Simulation summary

Compound	Space group	System	Functional	Remark	⁶⁹Ga quadrupolar coupling constant C_Q [MHz]	Integrated spin magnetization in the atom's Voronoi volume [electrons]
beta-Ga2O3	C2/m	N on O's site next to interstitial Ga, charge +1, spin 1/2, on the O site with 3 Ga at a mean 1.87 Å, about Cs symmetry, nucleus: Ga with 4 O at 1.85 to 2.14 Å and 1 Ga at 2.52 Å, part of the defect, 2.52 Å from the atom with the most spin	DD-PBE0 on HSE06 geometries	this charge is never the stable one	-28.5	0.212
wurtzite gallium mononitride	P6_3mc, no. 186	Fe_Ga-F_i complex, charge -1, spin 5/2, about Cs symmetry, nucleus: Ga with 4 N at 1.94 to 1.96 Å, 3.2 Å from the atom with the most spin, mean of 3 alike	DD-PBE0 on HSE06 geometries	-	-2.85	0.009